Simulation summary

Formula; Space group; Theory; Result
AlSc2Ge2; P4/mbm; DFT-r2SCAN; ΔE_f -0.7 eV/atom
Ti2BiKO6; I4mm; DFT-PBE; magnetic moment per atom 0.0 Bohr magnetons per atom
FeCuTeS; I212121; DFT-r2SCAN; magnetic moment per atom 0.0 Bohr magnetons per atom
H2IClO5; Cm; r2SCAN+D4; "D_calc 3.04 g/cm³; energy relative to the most stable decomposition products 240 meV/atom"